Computed values

formula  symmetry  system  method  remark  result  measured
pristine NiAl(110)  -  O atom (bonded to C, and to Al of the surface; one of 2 alike) of intact adsorbed Mo(CO)6, coverage 1.08 × 10¹⁴ cm⁻²  r2SCAN on r2SCAN+rVV10 geometries  at best metastable, as a reacted form is lower  ground-state partial charge on O from Bader analysis -1.31 e; Bader atomic charge q(O) in the core-hole final state, hole charge counted -0.84 e; adsorbate's uptake of Bader electrons in response to core ionisation (overstates the charge transfer) 0.93  -
low-density a-InGaZnO$_4$ (ρ = 5.53 g/cm³)  -  Ga atom (neighbours O at 1.83, 1.87, 1.88 and 2.34 Å; H at 1.69 Å; nearest metal Ga at 2.93 Å; 1.69 Å from the defect) at an O vacancy holding one H (charge +1; as H on metal; the missing O was bonded to 1 In, 1 Ga and 2 Zn; nearest metals Ga at 1.9 Å, Zn at 2.0 Å, In at 2.3 Å, Zn at 2.6 Å and Ga at 3.5 Å)  HSE06 ΔSCF on r2SCAN geometries  not checked against measurements; a learned potential made the glass; without the cell's charged background, about 0.2 eV higher per unit of positive charge  Ga 2p core-level binding energy shift relative to the Ga average in the defect-free film 0.40 eV  -
a-HfO$_2$ (6.7 OH/nm²)  -  reaction O-H* + MoOF4 → O-MoOF3* + HF, 10 Pa gas pressure, 1.19 nm² cell  transition-state theory on HSE06-D3(BJ)//r2SCAN+rVV10  r2SCAN+rVV10 missed its lab check on sticking probabilities; includes a rearrangement of the surface; one patch of a glass that a learned potential made; the adsorbed molecule has a nearly broken bond; the products lie above the transition state; the saddle covers only part of the step  Arrhenius activation energy E$_a$ with the adsorbed state as initial state, T = 250 °C 0.72 eV; base-10 logarithm of the unimolecular rate constant from the adsorbed state in s⁻¹ at 250 °C 6.0  -
short-circuited metal-insulator-metal stack (metal: Ta(111), insulator: wurtzite Al$_{0.67}$Sc$_{0.33}$N(0001))  -  8 cation planes thick, ordered alloy with zigzag chains of the rarer cation, bcc Ta strained to fit the film, single domain  LDA on r2SCAN+rVV10 geometries  not checked against measurements; the electrode is strained by up to 5.3%; an electrode reconstructed; an interface reacted  E$_z$ in the film (+z along the out-of-plane polarization) -2.6 MV/cm  -
Cu  Fm-3m  (553) surface, unreconstructed, vicinal to (111)  RPBE on rescaled PBEsol geometries  not checked against measurements  surface energy σ 1.2 J/m2  Cu (Fm-3m): mean surface energy 1.78 J/m²
Au  No. 225  migration of a substitutional Ir impurity atom into a neighboring V_Au, hop length 2.92 Å, hop vector (0, 0.5, 0.5) in units of the lattice vectors a, b, c  RPBE  not checked against measurements; may depend on the cell's size  activation barrier for the jump 1.21 eV  -
W(110) with 8.0 F per nm² on its terrace  -  etch step *WOF2 + *F → WOF3(g) (the W is an adatom, and takes F from the terrace), 1.13 nm² cell  r2SCAN+rVV10  not checked against measurements  ΔE$_r$ for forming the adsorbed products, before they desorb -0.05 eV  -
Ni(111) with adsorbed HI  -  -  RPBE//rev-vdW-DF2  the same calculation in rev-vdW-DF2 missed its lab check; some starts fell apart, so it may be short-lived  energy of adsorption (negative = exothermic) 0.05 eV  -